DFT results

With MACE-MPA-0 (machine-learned potential), we obtain for Mg3ZnO4 (space group P4/mmm) a GH of 97.55 GPa, a Young's modulus E in the Hill approximation of 241.7 GPa and an energy relative to the R-3m phase of 0.02 meV atom⁻¹.

With PBEsol, we obtain for BaZnAsI (space group Pmm2) an atomic volume of 37.7 Å^3/atom.

With PBEsol, we obtain for Al2Ga2PSb3 (space group Amm2) (pressure: 0.5 GPa) a longest P–neighbour distance in the first coordination sphere of 2.479 Å and a volumetric change of -0.828 %.

With SCAN, we obtain for bct Sn (space group I4/mmm) (-2.4% uniaxial strain along [100]) a computed energy band gap of 0.00 eV. Experimentally, unstrained Sn (α, Fd-3m) has a band gap of 0.0 eV (0 K).